Calculated properties

one-shot HSE06 on r2SCAN+rVV10 orbitals and geometries predicts that an isolated HfO2(110) slab of 5 cation layers cleaved from the bulk polar orthorhombic Pmn21 phase (indexed on a 3.4 × 5.1 × 3.8 Å cell, bare) (remark: this method missed its lab check; the k-mesh can miss a band edge) has an ionisation potential from the bulk valence band maximum averaged over the two faces of 7.94 eV.